Formula, Space group, Method, Mean distance from Cr to its 5 nearest neighbours [Å]
W2CrMoO12, Imm2, r²SCAN, 1.780